DFT results

6-atom W cluster on the hydroxylated m-HfO2 (-111) surface, with terminal and bridging OH coverages of 2.3 and 2.3 nm⁻², lowest-energy isomer identified, without surface reaction | HSE06+D3(BJ)//r²SCAN+rVV10 (remark: the same calculation in r2SCAN+rVV10 missed its lab check; rests on an intact structure that is metastable against reacting with the surface; a lower structure may have been missed) | binding energy per atom against isolated adatoms (positive if bound): 2.82 eV | binding energy per atom against free atoms (positive if bound): 5.16 eV | energy to split into adsorbed clusters of 4 and 2 atoms: 5.02 eV
adsorbed Fe5 cluster on otherwise adsorbate-free wurtzite ZnO(10-10), lowest-energy isomer identified, without surface reaction | rev-vdW-DF2 (remark: the same calculation in r2SCAN+rVV10 missed its lab check) | binding energy per atom against isolated adatoms (positive if bound): 1.05 eV | energy to detach one atom as an isolated adatom: 1.59 eV | energy per atom relative to the bulk metal: 1.56 eV | binding energy per atom against free atoms (positive if bound): 3.47 eV
6-atom Pd cluster on the clean buckled-dimer Si(100)-p(2×2) surface, lowest-energy isomer identified, without surface reaction | HSE06+D3(BJ)//r²SCAN+rVV10 (remark: the same calculation in r2SCAN+rVV10 missed its lab check; an atom lies within the surface; includes the cost of raising sunken adatoms to the surface; the intact adatom is only metastable; a larger cell may hold a lower, longer shape; rests on an intact structure that is metastable against reacting with the surface; the flat form isn't level) | binding energy per atom against isolated adatoms (positive if bound): 0.08 eV
supported Co6 cluster on SiO2(101) in the α-cristobalite phase (NH2 density 4.9 nm⁻²), lowest-energy isomer identified, without surface reaction | r²SCAN+rVV10 (remark: this method missed its lab check; may include a change of the surface itself; the surface is metastable, as it has a lower form) | binding energy per atom against isolated adatoms (positive if bound): 1.24 eV | energy to detach one atom as an isolated adatom: 2.25 eV | binding energy per atom against free atoms (positive if bound): 2.76 eV | energy to split into adsorbed clusters of 3 and 3 atoms: 3.79 eV
Sn4 cluster adsorbed on clean ZrN(100), lowest-energy isomer identified, without surface reaction | DFT-PBEsol (remark: the same calculation in r2SCAN+rVV10 missed its lab check) | binding energy per atom against isolated adatoms (positive if bound): -0.01 eV | energy to detach one atom as an isolated adatom: -0.05 eV | energy to split into adsorbed clusters of 2 and 2 atoms: -0.13 eV
Pd_5/β-Si3N4(10-10), NH2 density 4.5 nm⁻², NH density 4.5 nm⁻², lowest-energy isomer identified, without surface reaction | r²SCAN+rVV10 (remark: this method missed its lab check; may include a change of the surface itself) | binding energy per atom against isolated adatoms (positive if bound): 0.92 eV | energy to detach one atom as an isolated adatom: 1.35 eV
a 5-atom Sb cluster on TiN(111), with a full layer of NH in the places of the next N, lowest form found, unreacted with the surface | RPBE (remark: the same calculation in r2SCAN+rVV10 missed its lab check; the intact adatom is only metastable; another search's cluster is lower in this method; an idealized termination) | binding energy per atom against isolated adatoms (positive if bound): 1.86 eV | energy to detach one atom as an isolated adatom: 1.33 eV
5-atom Mg cluster on the bare (001) surface of tetragonal, β-Mo2N-type W2N, lowest-energy isomer identified, without surface reaction | DFT-PBEsol (remark: the same calculation in r2SCAN+rVV10 missed its lab check; a larger cell may hold a lower, longer shape; the surface is metastable, as it has a lower form) | binding energy per atom against isolated adatoms (positive if bound): 0.27 eV | energy to detach one atom as an isolated adatom: 0.30 eV | energy per atom relative to the bulk metal: -0.65 eV | binding energy per atom against free atoms (positive if bound): 2.36 eV | energy to split into adsorbed clusters of 3 and 2 atoms: 0.62 eV